Simulation summary

| formula | system | theory | remark | thermochemical threshold Eth(0 K) [eV] |
|---|---|---|---|---|
| ionizing collision of an electron with a free SBr molecule yielding S + Br⁺ + 2e | - | B2GP-PLYP-D3(BJ)//ωB97X-D3(BJ) | not checked against measurements | 14.07 |
| reaction IrO2(OH)(g) + e⁻ → IrO(OH)⁺(g) + O(g) + 2e⁻ | - | B2GP-PLYP-D3(BJ)//ωB97X-D3(BJ) | not checked against measurements | 14.43 |
| the gas-phase dissociative ionization e⁻ + YMe → Y + CH3⁺ + 2 e⁻ | - | CCSD(T)//ωB97X-D3(BJ) | not checked against measurements; an atom's spin-orbit lowering may be too small | 12.68 |
| GaO⁻ formation by electron attachment to gas-phase GaOCl with loss of a neutral chlorine atom | - | B2GP-PLYP-D3(BJ)//ωB97X-D3(BJ) | not checked against measurements | 1.14 |
| gas-phase negative ion formation via e⁻ + ZrF4(PH3) → ZrF3(PH3) + F⁻ | - | B2GP-PLYP-D3(BJ)//ωB97X-D3(BJ) | not checked against measurements | 3.37 |
| gas-phase electron-impact dissociative ionization Mn(O2CH) + e⁻ → O2CH⁺ (rearranged) + Mn + 2e⁻ | - | PBE0-D3(BJ)//ωB97X-D3(BJ) | not checked against measurements | 11.51 |
| gas-phase reaction e + BHFCl → BFCl + H⁺ + 2e | - | r²SCAN-D4//ωB97X-D3(BJ) | not checked against measurements | 17.90 |
| gas-phase dissociative electron attachment e⁻ + PhEt → CH2Ph⁻ + CH3 | parent molecule: ethylbenzene | r²SCAN-D4//ωB97X-D3(BJ) | not checked against measurements | 2.11 |
| the gas-phase ion-pair formation e⁻ + RuO2H2 → Ru(O)H2⁺ (rearranged) + O⁻ + e⁻ | - | CCSD(T)//ωB97X-D3(BJ) | not checked against measurements; some of this molecule's thresholds have a large triples correction | 12.39 |
| gas-phase electron-impact dissociative ionization e + CH3CF3 → CF3⁺ + CH3 + 2e | parent molecule: 1,1,1-trifluoroethane | CCSD(T)//ωB97X-D3(BJ) | - | 13.41 |
| the gas-phase dissociative electron attachment e⁻ + TeI2 → TeI⁻ + I | - | CCSD(T)//ωB97X-D3(BJ) | not checked against measurements | -0.92 |
| gas-phase dissociative ionization e⁻ + B(CH2tBu)Cl2 → B(CH2tBu)Cl + Cl⁺ + 2 e⁻ | - | PBE0-D3(BJ)//ωB97X-D3(BJ) | not checked against measurements | 18.02 |
| gas-phase dissociative electron attachment e⁻ + HfCpCl3 → HfCl3⁻ + Cp | - | r²SCAN-D4//ωB97X-D3(BJ) | not checked against measurements | 3.21 |
| the gas-phase dissociative ionization e⁻ + CH2=CMeCOOMe → CH3C(CH2)CO2⁺ (as loosely held pieces) + CH3 + 2 e⁻ | parent molecule: methyl methacrylate | PBE0-D3(BJ)//ωB97X-D3(BJ) | - | 12.64 |
| gas-phase dissociative electron attachment e⁻ + CuCp(OH2) → Cu(OH2)⁻ (as loosely held pieces) + Cp | - | ωB97M-V//ωB97X-D3(BJ) | not checked against measurements | 1.70 |
| dipolar dissociation (DD) channel e⁻ + SO2F2 → O⁻ + [SOF2]⁺ + e⁻ (gas phase) | - | r²SCAN-D4//ωB97X-D3(BJ) | not checked against measurements | 14.70 |
| gas-phase dissociative electron attachment e⁻ + Cu(OEt) → Cu⁻ + OEt | - | ωB97M-V//ωB97X-D3(BJ) | not checked against measurements; a structure keeps a stray imaginary mode | 1.39 |
| CCl2I⁻ formation by electron attachment to gas-phase CCl2BrI with loss of a neutral bromine atom | - | B2GP-PLYP-D3(BJ)//ωB97X-D3(BJ) | not checked against measurements | 0.09 |
| gas-phase dissociative ionization e⁻ + MoMeCl3 → MoCl3⁺ + CH3 + 2 e⁻ | - | B2GP-PLYP-D3(BJ)//ωB97X-D3(BJ) | not checked against measurements | 11.18 |
| reaction SnH2(NH2)2(g) + e⁻ → SnH(NH2)2⁺(g) + H(g) + 2e⁻ | - | r²SCAN-D4//ωB97X-D3(BJ) | not checked against measurements | 9.62 |
| dipolar dissociation (DD) channel e⁻ + HfCl3Br → Cl⁻ + [HfCl2Br]⁺ + e⁻ (gas phase) | - | B2GP-PLYP-D3(BJ)//ωB97X-D3(BJ) | not checked against measurements | 9.42 |
| reaction AlHBr2(g) + e⁻ → AlHBr⁺(g) + Br(g) + 2e⁻ | - | ωB97M-V//ωB97X-D3(BJ) | not checked against measurements | 11.52 |
| gas-phase dissociative ionization e⁻ + MoCl5(OMe2) → MoCl5 + Me2O⁺ + 2 e⁻ | - | B2GP-PLYP-D3(BJ)//ωB97X-D3(BJ) | not checked against measurements | 10.55 |
| the gas-phase dissociative electron attachment e⁻ + Sn(allyl)Cl3 → SnCl3⁻ + allyl | - | r²SCAN-D4//ωB97X-D3(BJ) | not checked against measurements | -2.09 |